{"formula": "α-cristobalite SiO2(101) with 4.9 × 10¹⁴ NH2 cm⁻²", "case": "etch step (*O)2SiF2 + HF(g) → (*O)SiF3 + *OH (HF breaking the Si-O back bond; once the site has reacted with 1 HF), cell area 1.63 nm²", "xc": "HSE06-D3(BJ)//r2SCAN+rVV10", "remark": "r2SCAN+rVV10 missed its lab check on barriers; the surface is metastable, as it has a lower form", "activation barrier relative to the adsorbed reactants [eV]": 1.44, "TS energy relative to isolated reactants [eV]": 0.87, "activation energy of the reverse reaction [eV]": 0.95}
{"formula": "reaction MoH2(cyclo[CCHCHCHCH])(Cp)* → MoH2(Cp)* + cyclo[CCHCHCHCH]* on Mo/Si-terminated tetragonal MoSi2(110)", "xc": "harmonic transition-state theory on RPBE//rev-vdW-DF2", "log10 of the backward rate constant in site⁻¹ s⁻¹ at 300 °C and unit coverages": 5.2}
{"formula": "polar orthorhombic (Pca21) Hf0.5Zr0.5O2 with Al on 6.25% of the cation sites and P on 6.25% of the cation sites", "case": "stress-free, one quasi-random Hf14Zr14Al2P2O64 cell, single domain, axis 1 the long one and 3 along the polarization as counted from fluorite", "xc": "HSE06 hybrid DFT", "remark": "not checked against measurements; uncertain, as one strain is very soft; functionals disagree widely", "d33 [pm/V]": 0.2}
{"formula": "hydroxylated (-111)-oriented monoclinic HfO2 surface with 2.3 × 10¹⁴ terminal and 2.3 × 10¹⁴ bridging OH per cm²", "case": "band of the antisymmetric C-H stretch of CH3 bonded to C (2 modes per cell) at the reacting site after the step O-H* + Ru(EtCp)(dmpd) → O-Ru(EtCp)* + Hdmpd (dmpd = 2,4-dimethylpentadienyl), 1.3 nm² surface cell", "xc": "r2SCAN+rVV10", "remark": "the product may have lower forms", "average length of the bonds undergoing the stretching vibration [Å]": 1.093, "axial component of the bond's Cartesian interatomic force constant [eV/Å²]": 30.0}
{"formula": "N2O* → N2* + O* on Ru(0001) precovered with 1.3 dmbd nm⁻²", "case": "1.59 nm² cell, dmbd: 2,3-dimethylbutadiene", "xc": "harmonic transition-state theory on rev-vdW-DF2", "remark": "this method missed its lab check on clean surfaces' barriers", "base-10 logarithm of the forward reaction rate constant in s⁻¹ at 200 °C": 11.7, "base-10 logarithm of the forward reaction rate constant in s⁻¹ at 300 °C": 12.0, "base-10 logarithm of the forward reaction rate constant in s⁻¹ at 400 °C": 12.2, "log10 of the backward rate constant in site⁻¹ s⁻¹ at 300 °C and unit coverages": -13.5, "log10 of the probability of reaction per impinging gas molecule at 300 °C, provided the layer does not block it": 0.0}
{"formula": "fluorinated m-ZrO2(-111) (18.0 F/nm²)", "case": "recoil ejection of F from the surface, single recoil event of 8.146 eV, F knocked outward at 0° to the surface normal, starting 0.86 Å below the highest atom, 2 F-Zr bonds to the substrate, 1.33 nm² supercell at 0 K", "xc": "r2SCAN molecular dynamics", "atomic-sphere magnetic moment of the F at t = 6.07 fs [Bohr magnetons]": 0.00, "atomic-sphere magnetic moment of the F at t = 12.95 fs [Bohr magnetons]": 0.00, "atomic-sphere magnetic moment of the F at t = 19.68 fs [Bohr magnetons]": 0.00, "atomic-sphere magnetic moment of the F at t = 29.31 fs [Bohr magnetons]": 0.00, "atomic-sphere magnetic moment of the F at t = 40.81 fs [Bohr magnetons]": 0.38, "atomic-sphere magnetic moment of the F at t = 53.88 fs [Bohr magnetons]": 0.46}
{"formula": "singly coordinated O bonded to one Al near the a-Al2O3/monolayer WSe2 interface", "case": "1.1 Å into the amorphous Al2O3 from interface 2, total charge 0, reaction: O-H + H′2 → O-H′ + HH′", "xc": "RPBE", "remark": "one path at one site in one model; not checked against measurements", "energy of the initial state with respect to a lone neutral passivated site and a free H2 molecule [eV]": 0.47, "E_TS − [E(neutral passivated site) + E(H2, gas)] [eV]": 2.29, "energy of the final configuration relative to an isolated uncharged passivated centre and one H2 molecule in vacuum [eV]": 0.47}
{"formula": "gaseous Co(vtms)(CO)(NO)", "case": "name: carbonyl(nitrosyl)(vinyltrimethylsilane)cobalt", "xc": "binary-encounter-Bethe (BEB) theory on G0W0 levels//ωB97X-D3(BJ)", "remark": "not checked against measurements; spin-contaminated", "total electron-impact ionization cross section Q_ion(8 eV) [Å²]": 0.00151, "total electron-impact ionization cross section Q_ion(10 eV) [Å²]": 0.482, "total electron-impact ionization cross section Q_ion(12 eV) [Å²]": 1.46, "total electron-impact ionization cross section Q_ion(15 eV) [Å²]": 3.73, "total electron-impact ionization cross section Q_ion(20 eV) [Å²]": 9.48, "total electron-impact ionization cross section Q_ion(30 eV) [Å²]": 18.3}
{"formula": "hydroxylated α-Al2O3(0001) (15.3 bridging OH/nm²)", "case": "loss peak (mostly the umbrella of CH3 bonded to Si) in the infrared difference spectrum (after less before, reacting groups only, field normal to the surface, 20 cm-1 line width) of the step O-SiMe3* + AlMe3 → O-AlMe2* + SiMe4 (earlier: SiMe3(NMe2) binds at O-H and loses NMe2 as HNMe2), 1.4 nm² surface cell", "xc": "r2SCAN+rVV10", "remark": "not checked against measurements; the product may have lower forms", "IR intensity loss per cell (equivalent single line of the same peak height) [km/mol]": 6.4}
{"formula": "two H trapped at one O vacancy in amorphous Ga–Zn–O with an Ga:Zn cation ratio of 1:1", "case": "mean across sites", "xc": "DD-PBE0 + transition-state theory with r2SCAN prefactors", "remark": "a learned potential made the glass; not checked against measurements", "decimal logarithm of the per-second rate of the lowest-barrier step from two metal-bonded H to one metal-bonded H plus a hydroxyl group at 100 °C, charge 0": -6.7, "decimal logarithm of the per-second rate of the lowest-barrier step from two metal-bonded H to one metal-bonded H plus a hydroxyl group at 250 °C, charge 0": -1.0, "decimal logarithm of the per-second rate of the lowest-barrier step from two metal-bonded H to one metal-bonded H plus a hydroxyl group at 400 °C, charge 0": 2.1}
{"formula": "HfZrO4", "sg": "Pc", "case": "interstitial N, net spin 1 μB at charge 0 and 0 μB at charge -1", "xc": "HSE06 hybrid DFT", "remark": "the host also self-traps holes; such energies were too low in their lab check", "photon energy of vertical emission on hole capture at charge -1, if radiative [eV]": 0.91, "vertical photoionization energy for hole emission from charge state 0 [eV]": 4.34}
{"formula": "bixbyite In2O3", "sg": "Ia-3", "case": "Hf on In's site next to a vacancy of In, charge -1, spin 1/2, on the In site with 6 O at a mean 2.18 Å and the In site with 6 O at a mean 2.19 Å, about C1 symmetry, nucleus: In with 6 O at 2.12 to 2.22 Å, 2.16 Å from the atom with the most spin", "xc": "HSE06 hybrid DFT", "remark": "this charge is never the stable one; the isotropic part lacks core polarization", "isotropic hyperfine coupling constant a_iso for ¹¹⁵In [MHz]": -120, "¹¹⁵In dipolar hyperfine coupling T (A∥ = A_iso + 2T) [MHz]": -2.09}
{"formula": "SiH3N(CH3)2 on Ni/Si-terminated NiSi(111) with 3.5 preadsorbed N(CH3)2 per nm²", "case": "supercell area of 1.16 nm²", "xc": "RPBE//rev-vdW-DF2", "remark": "the same calculation in rev-vdW-DF2 missed its lab check on clean surfaces; an adsorbed state may be short-lived", "ΔE_ads (negative for stable adsorption) [eV]": 0.47}
{"formula": "clean rutile TiO2 (110) surface", "case": "ordered monolayer of the alcohol C10H5F17O (R-OH → RO* + H*, R = 1H,1H,2H,2H-perfluorodecyl, H* on a surface anion)", "xc": "r2SCAN+rVV10 on rev-vdW-DF2 geometries", "remark": "not checked against measurements; sensitive to the slab's thickness; a small difference, which magnifies errors", "reaction energy per additional molecule as coverage goes from 2.09 to 2.61 nm⁻² (negative if favourable) [eV]": -1.4}
{"formula": "a-InGaZnO (In:Ga:Zn = 1:4:1) with one O atom replaced by N", "case": "O site, first coordination shell in the undefected structure: 3 Ga at 1.85, 1.91, 2.01 Å", "xc": "HISS", "remark": "a learned potential made the glass; not checked against measurements, and a related check on crystals missed; one site in one model; includes a lasting rearrangement of the glass", "(1+/1-) level's depth below the conduction band minimum [eV]": 1.12}
{"formula": "indium zinc oxide (amorphous, 1 In per 2 Zn)", "case": "In atom (bonded to 6 O at 2.08 to 2.25 Å), pristine structure from quench run 5", "xc": "r2SCAN with semicore states", "remark": "such values missed their lab check, which had only other elements; a learned potential made the glass", "¹¹⁵In quadrupolar coupling constant C_Q [MHz]": -165}
{"formula": "MgZnSe2", "sg": "P-4m2", "case": "Rh on Mg's site, an ordered alloy", "xc": "DD-RSH-CAM", "lowest stable charge state [e]": -1}
{"formula": "prereaction complex for the ligand exchange RhF6(g) + SiH3N(CH3)2(g) → Rh(N(CH3)2)F5(g) + SiH3F(g)", "case": "quartet spin state", "xc": "ωB97X-D3(BJ)", "ΔS(298 K, 1 bar) relative to separated reactants [J/(mol K)]": -140.5, "overall charge on the first reactant's atoms by Hirshfeld (stockholder) partitioning [e]": -0.60, "net spin population on the first reactant fragment": 2.02}
{"formula": "(2×1)-reconstructed silicon (100) surface with one chlorine atom bonded to each dimer atom", "case": "one impact of a neutral 25 eV Xe atom, θ = 0°, impact point 0.1 Å from the uppermost Si atom, impact parameter 0.75 Å to an Cl at +1.9 Å and 0.10 Å to an Si at 0 Å relative to the top, T_s = 0 K, depth positive below the highest host atom, negative above", "xc": "r2SCAN molecular dynamics", "remark": "one trajectory, not a mean", "ΔE_pot(t = 63.2 fs) [eV]": 2.90, "ΔE_pot(t = 81.3 fs) [eV]": 5.20, "ΔE_pot(t = 201.2 fs) [eV]": 18.14, "ΔE_pot(t = 363.2 fs) [eV]": 13.72, "ΔE_pot(t = 459.2 fs) [eV]": 11.16, "ΔE_pot(t = 579.2 fs) [eV]": 9.35}
{"formula": "isolated Zn adatom at the B-type step (triangular microfacet) on Al(111)", "xc": "transition-state theory on RPBE with r2SCAN+rVV10's prefactor", "remark": "the same calculation in r2SCAN+rVV10 missed its lab check on barriers", "hopping rate per path along the step edge, at its foot, at 25 °C [s⁻¹]": 4.5e+08, "hopping rate per path along the step edge, at its foot, at 100 °C [s⁻¹]": 2.6e+09, "hopping rate per path along the step edge, at its foot, at 250 °C [s⁻¹]": 1.9e+10, "hopping rate per path along the step edge, at its foot, at 400 °C [s⁻¹]": 5.6e+10}
{"formula": "gallium zinc oxide (amorphous, 1 Ga per 5 Zn)", "case": "O atom (neighbours Ga at 1.84 Å (which has 4 O), Zn at 1.90 Å (4 O), Zn at 1.98 Å (4 O)), non-defective cell, melt-quench realization 2, spectrum broadened by 1 eV, photon energies calibrated using the experimental ZnO peak", "xc": "r2SCAN with a full core hole", "remark": "not checked against measurements; a learned potential made the glass", "O K-edge XAS peak cross-section (1st of 2 peaks) [Mb]": 1.08, "X-ray absorption cross-section σ at the 2nd of 2 O K-edge peaks [Mb]": 0.63}
{"formula": "CH adlayer/Al-terminated D0₂₃-ZrAl3(110)", "case": "supercell area of 1.47 nm²", "xc": "r2SCAN+rVV10//rev-vdW-DF2", "remark": "not checked against measurements; the surface itself rearranges; at best metastable in rev-vdW-DF2", "mean reaction energy per adsorbate for forming the adlayer from CH4(g) and H2(g), at 12.2 nm⁻² [eV]": 1.90}
{"formula": "H-covered Ir(111) at a coverage of 23.6 H atoms/nm², starting from the clean surface", "case": "reaction 1/2 H2(g) → H(surface), 0.76 nm² supercell", "xc": "rev-vdW-DF2//r2SCAN+rVV10", "remark": "r2SCAN+rVV10 missed its lab check", "avg. reaction energy, initial coverage 15.7 nm⁻², final coverage as stated [eV]": 0.02}
{"formula": "amorphous In-Ga-Zn oxide (In:Ga:Zn = 3:1:1)", "case": "O atom (bonded to 2 In and 1 Ga; 3.01 Å from the defect) at an O vacancy (charge 0; the missing O was bonded to 4 In; nearest metals In at 1.8 Å, In at 1.9 Å, In at 2.3 Å, In at 2.8 Å and Zn at 3.8 Å)", "xc": "LAK on r2SCAN geometries", "remark": "such values missed their lab check; a learned potential made the glass; the structure isn't a minimum in HSE06; includes a lasting rearrangement of the glass", "¹⁷O quadrupolar coupling constant C_Q [MHz]": 4.68}
{"formula": "4H-carborundum", "case": "substitutional Be on the Si site, 4H polytype, charge 0, C1 symmetry, atom: the defect's Be, with 4 C as neighbours", "xc": "r2SCAN meta-GGA", "remark": "the ground state's spin is unsure", "single-atom spring constant k_max along the stiffest direction with all other atoms clamped [eV/Å²]": 11.1, "second-largest eigenvalue of the single-atom Hessian (all other atoms frozen) [eV/Å²]": 4.39, "smallest eigenvalue of the on-site force-constant matrix with all other atoms held fixed [eV/Å²]": 2.98}
{"formula": "Al3Ti", "sg": "I4/mmm", "case": "free-standing 0.91 nm thick (112) film, D022 structure, 4 atomic layers", "xc": "r2SCAN meta-GGA", "remark": "magnetic here, unlike the bulk, perhaps spuriously; functionals differ widely on its moments", "largest atomic moment, m_max [Bohr magnetons]": 0.51, "lowest signed atom-resolved magnetic moment (positive along the largest moment) [Bohr magnetons]": -0.12, "sum of local magnetic moments per 16-atom cell [Bohr magnetons]": 0.78}
{"formula": "bare Pt(111)", "case": "ordered monolayer of the amine C12H27N (R-NH2 → RNH2*, R = dodecyl), 3.75 molecules per nm², 1 per cell", "xc": "rev-vdW-DF2", "remark": "this kind of calculation missed its lab check; such changes were mostly too negative", "work function difference (coated minus uncoated) [eV]": -3.16}
{"formula": "cubic Y2O3", "sg": "Ia-3", "case": "N on O's site next to Si on Y's site, charge +2, on the Y site with 6 O at 2.25 to 2.33 Å, atom: Si with 3 O at 1.67 to 1.68 Å and 1 N at 1.74 Å, part of the defect", "xc": "HSE06 ΔSCF on r2SCAN geometries", "remark": "such values missed their lab check; the frozen core may make Si's shifts 10 to 20% too large", "ΔE_B(Si 2p) relative to Si_Y (q = +1) [eV]": -0.11}
{"formula": "bare GaAs (110) substrate", "case": "C atom (bonded to 3 H and Al, and to Ga of the surface) of intact adsorbed AlMe3, surface coverage 0.74 nm⁻²", "xc": "r2SCAN+rVV10", "length of the shortest carbon–hydrogen bond [Å]": 1.09, "C-H bond length (max) [Å]": 1.10, "C–Al bond length [Å]": 2.29, "r(C_ads–Ga_surf) [Å]": 2.07, "height above the topmost non-hydrogen atom of the adsorbate-free surface [Å]": 1.2}
{"formula": "amorphous multicomponent oxide with In, Ga and Zn cations in a mole ratio of 2:3:1", "case": "O atom (bonded to 1 In, 1 Ga and 1 Zn; 2.13 Å from the defect) at an O vacancy holding two H (charge +2; as one H on metal and a hydroxyl; the missing O was bonded to 2 In and 1 Ga; nearest metals Ga at 1.8 Å, In at 2.1 Å, In at 2.5 Å, Ga at 2.9 Å and Zn at 3.1 Å)", "xc": "HSE06 on r2SCAN geometries", "remark": "such values missed their lab check; a learned potential made the glass", "¹⁷O quadrupolar coupling constant C_Q [MHz]": -5.19}
{"formula": "cubic boron nitride", "case": "H-C pair (H_i–C_N), charge -1, spin 1/2, about Cs symmetry, nucleus: N with 4 B at 1.55 to 1.56 Å, 3.61 Å from the atom with the most spin, mean of 2 alike", "xc": "DD-PBE0 on HSE06 geometries", "remark": "this charge is never the stable one", "a_iso(¹⁴N) [MHz]": 16.0, "¹⁴N dipolar HFCC A_dip (A∥ = A_iso + 2A_dip) [MHz]": 0.47, "¹⁴N nuclear quadrupole coupling constant [MHz]": -0.28, "net spin within the atom's Voronoi cell [electrons]": 0.012}
{"formula": "(110) face of niobium with one scandium atom incorporated substitutionally in its first atomic layer", "xc": "BEEF-vdW on rescaled rev-vdW-DF2 geometries", "remark": "the same calculation in rev-vdW-DF2 missed its lab check on pure metals", "Sc-for-Nb substitution energy vs. solid scandium and niobium [eV]": -0.33, "solute segregation energy (zero at the corresponding site 4.6 Å deep, negative where this site is more stable) [eV]": -0.93}